Compound  Case  Theory  Remark  Energy relative to F on the surface [eV]
interstitial fluorine just below the Si/Ti-terminated (210) surface of TiSi  axes b < c < a, the most weakly bound atom of an adsorbed layer of 5.1 F atoms/nm² (5 per cell), with the others left on the surface, most stable site up to 2.15 Å deep  RPBE on rescaled rev-vdW-DF2 geometries  the same calculation in rev-vdW-DF2 missed its lab check on pure metals  1.99